Relaxed structures from a DFT study of an ordered monolayer of the amine C6H7N (R-NH2 → RNH2*, R = phenyl) on bare θ-TaN(0001), ending in Ta

They can include metastable forms, forms that only their symmetry keeps from distorting, and reference structures, such as a clean host or a free molecule. Many lattices were held, and may come from another functional. Learned potentials proposed many of the starting structures, and made any amorphous part.

A slab (12 C, 14 H, 20 N and 24 Ta atoms), relaxed in rev-vdW-DF2 with the first 18 atoms held:
70
Lattice="-7.6124 4.395 0 -2.5375 -4.395 0 0 0 36" pbc="T T F"
Ta -2.538 -1.465 1
Ta -5.075 0 1
Ta 0 0 1
Ta -7.612 1.465 1
Ta -2.538 1.465 1
Ta -5.075 2.93 1
N -1.692 -2.93 2.44
N -4.229 -1.465 2.44
N -6.767 0 2.44
N -1.692 0 2.44
N -4.229 1.465 2.44
N -6.767 2.93 2.44
Ta -2.538 -1.465 3.88
Ta -5.075 0 3.88
Ta 0 0 3.88
Ta -7.612 1.465 3.88
Ta -2.538 1.465 3.88
Ta -5.075 2.93 3.88
N -1.695 -2.93 5.334
N -4.225 -1.47 5.33
N -6.769 0.001 5.323
N -1.69 -0.002 5.335
N -4.227 1.466 5.325
N -6.768 2.936 5.331
Ta -2.539 -4.391 6.799
Ta -7.613 -1.463 6.774
Ta -2.535 -1.467 6.796
Ta -5.074 -0.001 6.761
Ta -7.618 1.47 6.779
Ta -2.534 1.459 6.784
N -1.696 -2.93 8.24
N -4.225 -1.477 8.213
N -6.769 0.003 8.182
N -1.682 -0.002 8.24
N -4.229 1.466 8.187
N -6.763 2.941 8.213
Ta -5.092 0.016 9.608
Ta -7.582 1.469 9.641
Ta -7.601 -1.467 9.695
Ta -2.559 -1.476 9.749
Ta -2.556 1.437 9.7
Ta -7.575 4.345 9.772
C -4.504 -1.348 11.342
H -2.514 -0.52 11.571
H -4.982 -0.262 11.563
N -6.89 -1.844 11.819
C -5.483 -2.328 11.948
C -3.123 -1.427 11.942
N -0.073 -0.077 12.122
H -7.695 1.589 12.077
H -4.971 1.802 12.151
H -2.247 -3.525 12.319
H -1.079 0.047 12.321
H -7.058 -1.038 12.445
C -7.173 2.027 12.947
C -7.148 3.414 13.118
C -5.202 -2.743 13.312
C -2.981 -1.751 13.298
H -2.053 -1.519 13.828
H -6.54 0.122 13.765
C -6.564 1.204 13.901
H -3.473 1.158 13.861
C -4.038 -2.409 13.975
C -9.143 -0.449 14.293
H -9.162 0.631 14.444
H -3.915 -2.692 15.024
C -5.983 1.741 15.051
C -6.027 3.118 15.258
H -5.507 1.08 15.78
H -8.133 -0.835 16.16

A slab (12 C, 14 H, 20 N and 24 Ta atoms), relaxed in rev-vdW-DF2 with the first 18 atoms held:
70
Lattice="2.5375 7.3251 0 -5.0749 2.93 0 0 0 36" pbc="T T F"
Ta 0 0 1
Ta -2.538 1.465 1
Ta 0 2.93 1
Ta -2.538 4.395 1
Ta 0 5.86 1
Ta -2.538 7.325 1
N -1.692 2.93 2.44
N -4.229 4.395 2.44
N 0.846 4.395 2.44
N -1.692 5.86 2.44
N 0.846 7.325 2.44
N -1.692 8.79 2.44
Ta 0 0 3.88
Ta -2.538 1.465 3.88
Ta 0 2.93 3.88
Ta -2.538 4.395 3.88
Ta 0 5.86 3.88
Ta -2.538 7.325 3.88
N -1.692 2.931 5.332
N -4.229 4.398 5.33
N 0.843 4.395 5.329
N -1.691 5.858 5.33
N 0.843 7.324 5.33
N -1.689 8.789 5.326
Ta 0 0 6.77
Ta -2.536 1.466 6.783
Ta -0.004 2.934 6.785
Ta -2.536 4.394 6.788
Ta -0.003 5.86 6.787
Ta -2.54 7.319 6.779
N -1.692 2.929 8.231
N -4.224 4.399 8.205
N 0.839 4.409 8.214
N -1.685 5.852 8.225
N 0.846 7.318 8.217
N -1.687 8.783 8.192
Ta -2.521 7.351 9.64
Ta -2.52 10.217 9.627
Ta -0.025 2.961 9.698
Ta -2.596 4.457 9.726
Ta 0.008 8.765 9.706
Ta 0.041 5.862 9.754
C -4.459 4.35 11.345
H -4.821 3.251 11.597
H -2.265 3.952 11.695
N -1.835 1.66 11.837
C -0.494 2.329 11.916
C -3.112 4.655 11.962
H -0.03 4.699 12.092
N -0.103 5.735 12.14
H -2.509 2.259 12.335
H -1.099 5.953 12.259
H 0.727 8.108 12.382
H -2.536 8.428 12.545
C -0.27 2.855 13.252
C -3.01 5.176 13.26
C 0.638 6.214 13.271
C 2.023 6.018 13.361
H -1.152 3.188 13.809
H -2.066 5.115 13.803
C 0.947 2.819 13.894
H -1.113 7.023 14.246
C -0.031 6.885 14.307
C -2.349 9.47 14.449
H -1.264 9.351 14.498
H 1.038 3.204 14.913
C 0.68 7.39 15.397
C 2.064 7.232 15.466
H 0.144 7.915 16.192
H 0.09 0.323 16.303

A slab (12 C, 14 H, 20 N and 24 Ta atoms), relaxed in rev-vdW-DF2 with the first 18 atoms held:
70
Lattice="2.5375 7.3251 0 -5.0749 2.93 0 0 0 36" pbc="T T F"
Ta 0 0 1
Ta -2.538 1.465 1
Ta 0 2.93 1
Ta -2.538 4.395 1
Ta 0 5.86 1
Ta -2.538 7.325 1
N -1.692 2.93 2.44
N -4.229 4.395 2.44
N 0.846 4.395 2.44
N -1.692 5.86 2.44
N 0.846 7.325 2.44
N -1.692 8.79 2.44
Ta 0 0 3.88
Ta -2.538 1.465 3.88
Ta 0 2.93 3.88
Ta -2.538 4.395 3.88
Ta 0 5.86 3.88
Ta -2.538 7.325 3.88
N -1.691 2.932 5.33
N -4.228 4.398 5.33
N 0.846 4.394 5.334
N -1.692 5.859 5.335
N 0.845 7.322 5.328
N -1.694 8.789 5.328
Ta 0.001 0.003 6.775
Ta -2.537 1.468 6.766
Ta 0 2.933 6.79
Ta -2.54 4.392 6.785
Ta 0 5.856 6.783
Ta -2.542 7.323 6.785
N -1.69 2.937 8.222
N -4.232 4.396 8.232
N -1.712 5.836 8.229
N 0.874 7.333 8.199
N -1.703 8.813 8.203
N 0.847 4.386 8.25
Ta -5.071 2.939 9.667
Ta -0.011 2.912 9.7
Ta -2.544 4.389 9.731
Ta 0 5.897 9.688
Ta -2.512 7.311 9.718
Ta -0.012 8.792 9.654
C 0.651 7.397 11.437
C -1.537 8.567 11.479
C -1.436 6.089 11.619
H 0.555 2.032 11.836
C 0.022 6.082 11.829
H 1.69 7.491 11.825
C -0.069 8.682 11.775
N -2.088 4.798 11.9
C -2.268 7.292 11.864
H -2.038 9.456 11.906
H -1.387 4.082 12.15
H 0.816 3.649 12.257
N 0.177 2.85 12.38
H -2.79 4.872 12.645
H -2.298 1.916 12.663
H 0.448 5.552 12.691
H -2.81 7.353 12.824
H -4.533 3.387 13.527
C -0.125 2.511 13.725
C 0.09 1.202 14.19
H -0.786 4.5 14.294
C -0.641 3.466 14.619
C -0.25 0.843 15.493
H 2.462 7.142 15.828
C -0.969 3.102 15.925
C -0.792 1.788 16.367
H -1.374 3.857 16.602
H -1.06 1.509 17.387

A slab (12 C, 14 H, 23 N and 28 Ta atoms), relaxed in rev-vdW-DF2 with the first 21 atoms held:
77
Lattice="-5.0749 5.86 0 -7.6124 -1.465 0 0 0 36" pbc="T T F"
Ta -5.075 0 1
Ta 0 0 1
Ta -7.612 1.465 1
Ta -2.538 1.465 1
Ta -10.15 2.93 1
Ta -5.075 2.93 1
Ta -7.612 4.395 1
N -6.767 0 2.44
N -1.692 0 2.44
N -9.304 1.465 2.44
N -4.229 1.465 2.44
N -6.767 2.93 2.44
N -9.304 4.395 2.44
N -4.229 4.395 2.44
Ta -5.075 0 3.88
Ta 0 0 3.88
Ta -7.612 1.465 3.88
Ta -2.538 1.465 3.88
Ta -10.15 2.93 3.88
Ta -5.075 2.93 3.88
Ta -7.612 4.395 3.88
N -6.77 -0.002 5.327
N -1.692 -0.001 5.33
N -9.302 1.463 5.326
N -4.229 1.466 5.325
N -6.767 2.93 5.33
N -9.303 4.397 5.324
N -4.228 4.395 5.326
Ta -5.076 -0.001 6.777
Ta -0.003 -0.001 6.788
Ta -7.614 1.463 6.783
Ta -2.536 1.461 6.785
Ta -10.15 2.929 6.779
Ta -5.074 2.932 6.777
Ta -7.61 4.397 6.787
N -6.777 -0.017 8.213
N -1.692 0.004 8.23
N -9.31 1.453 8.205
N -4.219 1.463 8.194
N -6.77 2.939 8.21
N -9.313 4.41 8.204
N -4.215 4.406 8.211
Ta -5.099 0.011 9.656
Ta -7.626 1.437 9.714
Ta -2.565 1.487 9.725
Ta -10.118 2.946 9.655
Ta -5.052 2.917 9.671
Ta -7.67 4.393 9.732
Ta -5.059 5.826 9.733
C -5.996 1.631 11.481
C -8.159 2.891 11.563
C -5.993 4.098 11.642
H -5.465 0.701 11.834
C -7.463 1.584 11.846
C -5.238 2.868 11.829
H -2.509 0.345 11.912
H -9.212 2.91 11.947
C -7.447 4.177 11.895
N -5.228 5.315 11.949
H -9.08 0.257 12.015
N -2.423 1.351 12.169
H -11.913 3.606 12.307
H -0.628 0.056 12.633
H -4.469 2.856 12.597
H -7.678 1.071 12.798
H -7.753 4.658 12.837
H -4.265 -0.106 13.452
C -2.959 1.624 13.452
H -9.388 1.945 13.787
C -3.926 0.768 14.013
C -2.541 2.744 14.191
C -4.488 1.056 15.255
C -3.11 3.021 15.434
H -5.247 0.386 15.666
C -4.094 2.188 15.971
H -10.386 2.435 15.99
H -4.538 2.41 16.942

A slab (12 C, 14 H, 23 N and 28 Ta atoms), relaxed in rev-vdW-DF2 with the first 21 atoms held:
77
Lattice="-5.0749 5.86 0 -7.6124 -1.465 0 0 0 36" pbc="T T F"
Ta -5.075 0 1
Ta 0 0 1
Ta -7.612 1.465 1
Ta -2.538 1.465 1
Ta -10.15 2.93 1
Ta -5.075 2.93 1
Ta -7.612 4.395 1
N -6.767 0 2.44
N -1.692 0 2.44
N -9.304 1.465 2.44
N -4.229 1.465 2.44
N -6.767 2.93 2.44
N -9.304 4.395 2.44
N -4.229 4.395 2.44
Ta -5.075 0 3.88
Ta 0 0 3.88
Ta -7.612 1.465 3.88
Ta -2.538 1.465 3.88
Ta -10.15 2.93 3.88
Ta -5.075 2.93 3.88
Ta -7.612 4.395 3.88
N -6.771 0.002 5.333
N -1.691 -0.001 5.333
N -9.301 1.463 5.332
N -4.227 1.466 5.327
N -6.77 2.929 5.333
N -9.303 4.393 5.328
N -4.23 4.396 5.327
Ta -7.61 -1.463 6.786
Ta -5.079 0 6.768
Ta -7.613 1.464 6.798
Ta -2.534 1.464 6.779
Ta -10.15 2.925 6.777
Ta -5.079 2.935 6.777
Ta -7.61 4.393 6.783
N -6.788 -0.001 8.241
N -1.669 -0.012 8.225
N -9.301 1.474 8.233
N -4.228 1.488 8.191
N -6.769 2.925 8.238
N -9.312 4.376 8.197
N -4.233 4.4 8.217
Ta -5.06 0.005 9.628
Ta -2.544 1.486 9.699
Ta -5.06 2.927 9.654
Ta -10.152 2.953 9.655
Ta -7.618 4.381 9.736
Ta -5.095 5.816 9.735
Ta -7.606 1.469 9.752
C -4.21 1.284 11.382
C -9.293 4.638 11.447
C -2.074 0.045 11.6
C -5.021 0.037 11.737
H -4.742 2.225 11.726
C -2.758 1.341 11.834
H -9.854 3.733 11.834
N -0.623 0.027 11.907
H -7.702 2.691 11.888
C -7.839 4.622 11.887
H -8.841 1.471 12.197
N -7.841 1.709 12.232
H -7.915 -0.6 12.4
H -5.432 5.055 12.44
H -5.631 0.051 12.643
H -2.586 1.875 12.781
H -7.629 4.197 12.882
H -5.732 3.031 13.183
C -7.267 1.554 13.526
C -6.146 2.316 13.897
H -8.713 0.098 14.242
C -7.805 0.661 14.469
C -5.546 2.148 15.142
H -4.667 2.745 15.398
C -7.198 0.496 15.716
C -6.058 1.224 16.056
H -7.632 -0.209 16.429
H -5.584 1.087 17.03

A slab (6 C, 7 H, 13 N and 16 Ta atoms), relaxed in rev-vdW-DF2 with the first 12 atoms held:
42
Lattice="-5.0749 2.93 0 -2.5375 -4.395 0 0 0 36" pbc="T T F"
Ta -2.538 -1.465 1
Ta -5.075 0 1
Ta 0 0 1
Ta -2.538 1.465 1
N -1.692 -2.93 2.44
N -4.229 -1.465 2.44
N -1.692 0 2.44
N -4.229 1.465 2.44
Ta -2.538 -1.465 3.88
Ta -5.075 0 3.88
Ta 0 0 3.88
Ta -2.538 1.465 3.88
N -4.231 -1.466 5.33
N -6.766 -0.003 5.33
N -1.691 0 5.331
N -4.229 1.466 5.331
Ta -7.609 -1.464 6.786
Ta -2.536 -1.466 6.774
Ta -5.079 -0.001 6.78
Ta -2.54 1.461 6.784
N -4.246 -1.471 8.208
N -6.764 -0.007 8.224
N -1.673 0.01 8.219
N -4.239 1.463 8.231
Ta -2.57 -1.439 9.637
Ta -5.063 -0.018 9.712
Ta -2.564 1.45 9.69
Ta -5.043 2.904 9.731
C -4.138 -1.438 11.357
H -4.708 -2.356 11.664
C -2.674 -1.588 11.724
C -2.063 -0.205 11.693
N -0.591 -0.199 11.852
C -4.91 -0.294 12.009
H -5.309 1.83 12.205
H -5.861 -0.638 12.435
H -2.825 -3.848 12.489
H -2.396 -2.174 12.613
C -2.761 0.565 12.773
C -4.102 0.452 12.961
H -2.131 1.096 13.497
H -4.557 0.885 13.86

A slab (6 C, 7 H, 13 N and 16 Ta atoms), relaxed in rev-vdW-DF2 with the first 12 atoms held:
42
Lattice="-5.0749 2.93 0 -2.5375 -4.395 0 0 0 36" pbc="T T F"
Ta -2.538 -1.465 1
Ta -5.075 0 1
Ta 0 0 1
Ta -2.538 1.465 1
N -1.692 -2.93 2.44
N -4.229 -1.465 2.44
N -1.692 0 2.44
N -4.229 1.465 2.44
Ta -2.538 -1.465 3.88
Ta -5.075 0 3.88
Ta 0 0 3.88
Ta -2.538 1.465 3.88
N -1.691 -2.93 5.33
N -4.229 -1.463 5.329
N -1.691 -0.003 5.33
N -4.232 1.466 5.328
Ta -2.538 -1.468 6.784
Ta -5.077 0.001 6.785
Ta -2.539 1.466 6.772
Ta -5.075 2.928 6.785
N -4.228 -1.465 8.212
N -6.759 -0.007 8.224
N -1.688 -0.006 8.211
N -4.236 1.471 8.218
Ta -2.544 1.464 9.633
Ta -2.527 -1.487 9.694
Ta -5.065 -0.02 9.72
Ta -5.07 2.923 9.725
C -1.988 0.067 11.403
H -2.388 1.178 11.612
H -2.421 -3.701 11.721
N -4.408 -0.341 11.863
C -3.024 -0.879 11.95
C -0.615 -0.149 11.965
H -5.044 -1.061 12.227
H -4.543 0.496 12.473
C -2.728 -1.539 13.198
C -5.503 2.158 13.201
H -3.55 -2.063 13.701
H -4.536 2.245 13.71
C -1.494 -1.477 13.812
H -1.34 -1.971 14.774

A slab (6 C, 7 H, 13 N and 16 Ta atoms), relaxed in rev-vdW-DF2 with the first 12 atoms held:
42
Lattice="5.0749 2.93 0 -5.0749 2.93 0 0 0 36" pbc="T T F"
Ta 0 0 1
Ta -2.538 1.465 1
Ta 2.537 1.465 1
Ta 0 2.93 1
N 0.846 1.465 2.44
N -1.692 2.93 2.44
N 3.383 2.93 2.44
N 0.846 4.395 2.44
Ta 0 0 3.88
Ta -2.538 1.465 3.88
Ta 2.537 1.465 3.88
Ta 0 2.93 3.88
N 0.845 1.465 5.333
N -1.69 2.931 5.331
N 3.385 2.929 5.331
N 0.841 4.395 5.333
Ta 2.535 1.465 6.779
Ta 0.002 2.932 6.788
Ta 2.534 4.395 6.769
Ta 0.002 5.858 6.788
N 0.858 1.465 8.231
N -1.69 2.946 8.21
N 3.385 2.914 8.21
N 0.828 4.395 8.241
Ta -2.528 1.465 9.617
Ta -0.008 0.029 9.743
Ta -0.008 2.901 9.744
Ta -2.531 4.395 9.668
C -1.745 2.699 11.43
C 3.33 3.162 11.43
C 2.516 4.395 11.72
H 2.745 2.293 11.806
H -2.331 3.567 11.807
C -0.327 0.214 11.987
C -0.327 2.716 11.988
C 0.174 1.465 12.455
H -0.086 3.559 12.644
H 1.805 4.395 12.554
H -0.085 5.231 12.643
N 1.125 1.465 13.436
H 1.583 2.331 13.702
H -3.491 3.529 13.701
